DFT results

La6 Pd13 Zn4 (space group Im3̄m, no. 229) by r2SCAN -> critical temperature Tc (Coulomb pseudopotential μ* = 0.10) 0.00 K, critical temperature Tc (Coulomb pseudopotential μ* = 0.16) 0.00 K
SrAg2Se2 (space group P-3m1) by r2SCAN with spin–orbit coupling (remark: The undoped crystal's own electrons and holes change the coefficient by 10 μV/K or more up to 10¹⁸ per cm³ at 900 K, and the second set's often at heavier doping and lower temperature too. Those values hang on the gap, and on giving electrons and holes the same relaxation time. r2SCAN usually makes a gap too narrow. HSE06 gives these bands a gap of 1.39 eV) -> Seebeck coefficient along a at zero doping and T = 600 K -604 uV/K, Seebeck coefficient along a at zero doping and T = 900 K -401 uV/K, c-axis Seebeck coefficient αc (undoped, T = 600 K) -566 uV/K, c-axis Seebeck coefficient αc (undoped, T = 900 K) -364 uV/K
TiPdGe (space group Pnma), electrons by HSE06 with spin–orbit coupling -> absolute Seebeck coefficient S(T = 900 K) at doping level N = 1e+18 cm⁻³ 12 uV/K, absolute Seebeck coefficient S(T = 900 K) at doping level N = 1e+19 cm⁻³ 11 uV/K, absolute Seebeck coefficient S(T = 900 K) at doping level N = 1e+20 cm⁻³ -2 uV/K, absolute Seebeck coefficient S(T = 900 K) at doping level N = 1e+21 cm⁻³ -61 uV/K
Ca2 Sn1 Sr1 Te4 (space group P2/m, no. 10) by r2SCAN+rVV10 and r2SCAN -> ν of the strongest IR band 151 cm^-1, intensity of the strongest IR band 352 km/mol, total intensity of the IR-active modes 2331 km/mol, highest polar LO phonon frequency 217 cm^-1
Pt2Ga3 (space group P-3m1) by r2SCAN -> average Pt vibrational frequency ωav 95 cm^-1, average Ga vibrational frequency ωav 155 cm^-1
Hf1 Mg1 Pt2 Sb2 (space group I4̄2d, no. 122), mobile electrons by HSE06 with spin–orbit coupling -> absolute Seebeck coefficient S(T = 300 K) at doping level N = 1e+18 cm⁻³ -158 uV/K, absolute Seebeck coefficient S(T = 300 K) at doping level N = 1e+19 cm⁻³ -73 uV/K, absolute Seebeck coefficient S(T = 300 K) at doping level N = 1e+20 cm⁻³ -42 uV/K
ordered ZnTe₀.₇₅Se₀.₂₅ (space group P4̄3m, no. 215), mobile electrons by HSE06 with spin–orbit coupling -> absolute Seebeck coefficient S(T = 600 K) at doping level N = 1e+18 cm⁻³ -396 uV/K, absolute Seebeck coefficient S(T = 600 K) at doping level N = 1e+19 cm⁻³ -216 uV/K, absolute Seebeck coefficient S(T = 600 K) at doping level N = 1e+20 cm⁻³ -83 uV/K
ordered Mg₀.₂₅Cd₀.₅Zn₀.₂₅Te (space group I4̄, no. 82), mobile electrons by HSE06 with spin–orbit coupling -> absolute Seebeck coefficient S(T = 300 K) at doping level N = 1e+18 cm⁻³ -237 uV/K, absolute Seebeck coefficient S(T = 300 K) at doping level N = 1e+19 cm⁻³ -84 uV/K, absolute Seebeck coefficient S(T = 300 K) at doping level N = 1e+20 cm⁻³ -23 uV/K
Cs2 H4 Mg1 (space group I4/mmm, no. 139) by r2SCAN -> energy above the ground-state hull 6 meV per atom, cohesive energy (E_coh) 2.10 eV atom⁻¹, calculated density 3.57 g/cm³
Ag2 O6 Te1 Zn2 (space group C2/m, no. 12) by r2SCAN -> average Ag vibrational frequency ωav 103 cm^-1, average Zn vibrational frequency ωav 172 cm^-1, average Te vibrational frequency ωav 249 cm^-1, average O vibrational frequency ωav 449 cm^-1
Ag1 Ni2 O6 Te1 (space group P1, no. 1), at 300 K by r2SCAN+U -> median mean free path of heat-carrying phonons 44 nm, median group velocity of heat-carrying phonons 3.0 km s⁻¹, median τ of heat-carrying phonons 12 ps
Ba2ScAlSe5 (space group Cmc21) by r2SCAN+rVV10 -> u_rms(Al) along a at 298 K 0.097 angstrom, r.m.s. amplitude of vibration of aluminum parallel to the b axis at 298 K 0.105 angstrom, u_rms,∥c(Al, 298 K) 0.113 angstrom, u_rms(Se) along a at 298 K 0.097 angstrom, r.m.s. amplitude of vibration of selenium parallel to the b axis at 298 K 0.106 angstrom, u_rms,∥c(Se, 298 K) 0.109 angstrom